Compound & Symmetry & System & Method & Work function φ [eV] \\
\hline
Ba$_2$CuZn(10$\bar{1}$0) & P6$_3$/mmc, hexagonal & 3.9 Å film & DFT-HSE06 & 2.69 \\
Ru$_2$Co$_3$(0 0 1) & Immm, orthorhombic & 12.6 Å film & DFT-r2SCAN & 4.23 \\
Hf$_3$ZrC$_2$N$_2$(11$\bar{2}$0) & R3m, rhombohedral & 8.1 Å film & r2SCAN+SOC & 3.08 \\
Fe2Pt2Pd5 & C2/m & (001) surface, 7.8 Å film & DFT-PBEsol & 4.63 \\